Calculated properties

mBEEF gives the Ca-La compound CaLa [No. 129] a heat of formation of 0.0 eV atom⁻¹.
r2SCAN-L predicts that TiPtS<sub>2</sub>Se<sub>2</sub> [No. 156] (remark: doubtful: it includes the strain energy of another functional's geometry) has a heat of formation of -0.9 eV atom⁻¹.
MACE-MPA-0 (machine-learned potential) gives Nb5Ga [P2/m] a heat of formation of -0.1 eV atom⁻¹.
PET-OMat-S (machine-learned potential) predicts that silver lead iridium hydride (AgPbIrH<sub>6</sub>) [No. 156] has a heat of formation of 0.1 eV atom⁻¹.
hybrid DFT (HSE06) gives the Ba-Mg-In compound Ba<sub>2</sub>MgIn<sub>3</sub> [No. 8] (remark: doubtful: it includes the strain energy of another functional's geometry) a heat of formation of -0.5 eV atom⁻¹.
DFT (PBEsol) gives the Y-Au-Ga compound Y<sub>2</sub>Au<sub>2</sub>Ga [No. 65] a heat of formation of -0.8 eV atom⁻¹.
rMS-RPBEl gives the Pd-Ni-In compound Pd<sub>2</sub>NiIn<sub>4</sub> [No. 166] (remark: doubtful: it includes the strain energy of another functional's geometry) a heat of formation of -0.2 eV atom⁻¹.
DFT (PBEsol) gives the Mo-Cu compound MoCu<sub>4</sub> [No. 166] a heat of formation of 0.2 eV atom⁻¹.
DFT (PBEsol) predicts that RaPbSO<sub>6</sub> [No. 149] has a heat of formation of -1.4 eV atom⁻¹.
DFT (PBEsol) predicts that LaY5Mo2O12 [P1] has a heat of formation of -3.0 eV atom⁻¹.
SevenNet-0 (machine-learned potential) predicts that Ca2ZrPbO6 [R3] has a heat of formation of -2.5 eV atom⁻¹.
vdW-DF-cx gives CuBC<sub>4</sub>N<sub>4</sub> [No. 215] (remark: doubtful: it includes the strain energy of another functional's geometry) a heat of formation of 0.3 eV atom⁻¹.
RPA@r2SCAN gives silver indium antimonide (Ag<sub>2</sub>In<sub>2</sub>Sb) [No. 164] a heat of formation of 0.1 eV atom⁻¹.
MACE-MPA-0 (machine-learned potential) gives Ta<sub>2</sub>W<sub>2</sub>CN<sub>3</sub> [No. 6] a heat of formation of -0.6 eV atom⁻¹.
AM05 predicts that Ba<sub>4</sub>Si<sub>2</sub>Se<sub>3</sub>S<sub>5</sub> [No. 1] (remark: doubtful: it includes the strain energy of another functional's geometry) has a heat of formation of -1.5 eV atom⁻¹.
r2SCAN+rVV10+SOC gives the Sc-Zn-Sn compound Sc<sub>2</sub>Zn<sub>2</sub>Sn [No. 65] a heat of formation of -0.5 eV atom⁻¹.
DFT-LDA gives Ba<sub>2</sub>MgS<sub>2</sub>Br<sub>2</sub> [No. 139] (remark: doubtful: it includes the strain energy of another functional's geometry) a heat of formation of -2.2 eV atom⁻¹.
DFT-LDA gives AuInS4 [C2/m] (remark: doubtful: it includes the strain energy of another functional's geometry) a heat of formation of -0.2 eV atom⁻¹.
DFT (r2SCAN) gives indium aluminum gallium antimonide (In<sub>3</sub>Al<sub>2</sub>GaSb<sub>6</sub>) [No. 12] a heat of formation of 0.0 eV atom⁻¹.
MS1 gives magnesium zirconium selenide (MgZrSe<sub>2</sub>) [No. 194] a heat of formation of -1.3 eV atom⁻¹.
hybrid DFT (HSE06) gives BaSrNBr [No. 160] a heat of formation of -1.4 eV atom⁻¹.
hybrid DFT (HSE06) predicts that the Ta-Ru-Rh compound TaRuRh<sub>2</sub> [No. 123] has a heat of formation of -0.6 eV atom⁻¹.
Measurements on CoSi2 (Fm-3m) find a formation enthalpy of -24.6 kcal/mol (298 K). RPA@r2SCAN gives cobalt silicide (CoSi<sub>2</sub>) [No. 140] a heat of formation of -0.2 eV atom⁻¹.
r2SCAN+SOC predicts that the Sc-Cd compound Sc<sub>2</sub>Cd [No. 63] has a heat of formation of -0.2 eV atom⁻¹.
DFT (r2SCAN) predicts that In<sub>4</sub>Al<sub>3</sub>P<sub>6</sub>Sb [No. 8] has a heat of formation of -0.5 eV atom⁻¹.
DFT (r2SCAN) predicts that yttrium scandium aluminum nitride (YSc<sub>2</sub>AlN<sub>4</sub>) [No. 160] has a heat of formation of -1.8 eV atom⁻¹.
PET-MAD-S 1.6 (machine-learned potential) gives ZnAlPS [No. 160] a heat of formation of -0.9 eV atom⁻¹.
DFT (PBEsol) predicts that Mg<sub>2</sub>NF [No. 166] has a heat of formation of -1.8 eV atom⁻¹.
DFT (r2SCAN) predicts that hafnium vanadium indium nitride (HfVInN) [No. 164] has a heat of formation of -0.9 eV atom⁻¹.
optB88-vdW predicts that Cs<sub>4</sub>TlI<sub>4</sub>Cl [No. 79] (remark: doubtful: it includes the strain energy of another functional's geometry) has a heat of formation of -1.7 eV atom⁻¹.
SCAN predicts that strontium aluminum oxide (Sr<sub>2</sub>Al<sub>2</sub>O<sub>5</sub>) [No. 12] (remark: doubtful: it includes the strain energy of another functional's geometry) has a heat of formation of -3.2 eV atom⁻¹.
DFT (r2SCAN) predicts that scandium gallium aluminum nitride (Sc<sub>2</sub>Ga<sub>2</sub>AlN<sub>5</sub>) [No. 160] has a heat of formation of -1.2 eV atom⁻¹.